We ran r²SCAN on V33Cr3B16As6 [C2] and found that its theoretical bandgap is 0.00 eV.
We ran HSE06 on Li5AsO [Ama2] and found that its theoretical bandgap is 2.28 eV.
When ScGa2CrSe6 [Pmn21] is calculated with r2SCAN+rVV10, the theoretical bandgap is 1.54 eV.
When Cu2HfS3 [Cmc21] (spin polarisation off) is calculated with r2SCAN+rVV10, the theoretical bandgap is 0.80 eV.